DFT results

HfAg2Cs2Te4 [C222, no. 21] was studied in r2SCAN+rVV10, where its hole mass (along b) equals 0.53 m_e, its hole mass (along c) equals 1.0 m_e and its hole mass (along a) equals 1.4 m_e.

Zn2Au6Ag [C2/m, no. 12] was studied in r2SCAN, where its elastic constant (C11) equals 178 GPa, its elastic constant (C12) equals 115 GPa, its elastic constant (C13) equals 117 GPa, its elastic constant (C22) equals 153 GPa, its elastic constant (C23) equals 127 GPa and its elastic constant (C33) equals 170 GPa.

Li2Ag2TiS4 [I-42m] was studied in HSE06, where its calculated least direct gap equals 2.68 eV and its calculated band gap with spin-orbit coupling equals 2.44 eV.

Within r2SCAN+rVV10, ThCsS2F [P2_1/m, no. 11] is found to have a gap slope with pressure of -47.1 meV/GPa, a calculated gap slope with log volume of 1.23 eV, a calculated least direct gap slope with log volume of 1.20 eV and a hydrostatic bulk modulus of 26.1 GPa.

Within r2SCAN, Pd7Cu2 [C2/m] is found to have a plasma frequency of 4.74 eV, a rms Fermi velocity of 3.32 ×10⁵ m/s, a resistivity times mean free path of 9.35 ×10⁻¹⁶ Ω m², a lowest plasma frequency of 3.95 eV, a highest plasma frequency of 5.15 eV and a resistivity times mean free path along best axis of 7.84 ×10⁻¹⁶ Ω m².

Within r2SCAN+rVV10, ScTe5 [Cmcm, no. 63] is found to have a states at the Fermi level per eV per atom of its element (Sc 3d) of 0.20, a states at the Fermi level per eV per atom of its element (Te 5s) of 0.009 and a states at the Fermi level per eV per atom of its element (Te 5p) of 0.25.

Ba2IrH5 [I4mm] was studied in r2SCAN, where its volume equals 16 Å³/atom.

Within r2SCAN, Zn13Ca [Fm-3c, no. 226] is found to have a unscreened plasma energy of free electrons of 3.67 eV, a plasmonic quality −ε1/ε2 at 633 nm of 0.16, a sunlight absorbed by an opaque piece of 31 %, a daylight through a 10 nm film of 9 % and a mean interband ε2 from 800 to 2500 nm of 53.